{"formula": "In2O3-SnO2-ZnO glass (25.2 mol% SnO2 and 17.3 mol% ZnO, balance In2O3)", "xc": "r²SCAN", "remark": "a learned potential made the glass", "static dielectric constant": 15.9}
{"formula": "Si0.68Ca0.26B0.06O0.77N0.63 glass", "xc": "r²SCAN", "remark": "a learned potential made the glass", "static dielectric constant": 8.28}
{"formula": "Ta2O5-SiO2-HfO2 glass (molar ratio 34.2:47:18.8)", "xc": "r²SCAN", "remark": "a learned potential made the glass", "static dielectric constant": 10.9}
{"formula": "Ta2O5-TiO2 glass (molar ratio 60:40)", "xc": "r²SCAN", "remark": "a learned potential made the glass", "static dielectric constant": 22.5}
{"formula": "Se56Ge35As9 glass", "xc": "r²SCAN", "remark": "a learned potential made the glass", "static dielectric constant": 11.7}
{"formula": "Se59Ge26As15 glass", "xc": "r²SCAN", "remark": "a learned potential made the glass", "static dielectric constant": 9.64}
{"formula": "SiO2-B2O3 glass (molar ratio 78:22)", "xc": "r²SCAN", "remark": "a learned potential made the glass", "static dielectric constant": 3.58}
{"formula": "amorphous Hf51Ti33Y16 oxide", "xc": "r²SCAN", "remark": "a learned potential made the glass", "static dielectric constant": 22.3}
{"formula": "Y2O3-HfO2-Ta2O5 glass (molar ratio 38.3:43.8:18)", "xc": "r²SCAN", "remark": "a learned potential made the glass", "static dielectric constant": 18.4}
{"formula": "Si0.79Sr0.21O0.52N0.85 glass", "xc": "r²SCAN", "remark": "a learned potential made the glass", "static dielectric constant": 9.04}
{"formula": "amorphous Ti50Nb40Ta10 oxide", "xc": "r²SCAN", "remark": "a learned potential made the glass", "static dielectric constant": 27.2}
{"formula": "Al2O3-HfO2-Y2O3 glass (molar ratio 42.5:42.5:15)", "xc": "r²SCAN", "remark": "a learned potential made the glass", "static dielectric constant": 13.3}
{"formula": "ZnO-SnO2-Ga2O3 glass (molar ratio 65.6:31.8:2.6)", "xc": "r²SCAN", "remark": "a learned potential made the glass", "static dielectric constant": 14.3}
{"formula": "In2O3-GeO2 glass (molar ratio 53.8:46.2)", "xc": "r²SCAN", "remark": "a learned potential made the glass", "static dielectric constant": 14.0}
{"formula": "Si0.89Y0.11O0.18N1.18 glass", "xc": "r²SCAN", "remark": "a learned potential made the glass", "static dielectric constant": 9.31}
{"formula": "HfO2-Al2O3 glass (molar ratio 93.6:6.4)", "xc": "r²SCAN", "remark": "a learned potential made the glass", "static dielectric constant": 18.1}